low-density amorphous InGaZnO₄ (5.24 g/cm³), In atom (with a share of the trapped electrons; neighbours O at 2.14, 2.18, 2.22 and 2.47 Å; nearest metal In at 2.93 Å; 1.75 Å from the defect) at an O vacancy (charge 0; the missing O was bonded to 2 In and 1 Zn; nearest metals In at 1.6 Å, In at 1.7 Å, Zn at 2.2 Å, Ga at 3.2 Å and Zn at 3.3 Å) by HSE06 on r2SCAN geometries (remark: such values missed their lab check, which had only other elements; a learned potential made the glass) => ¹¹⁵In quadrupole coupling C_Q (eQV_zz/h) -197 MHz, η (EFG) 0.83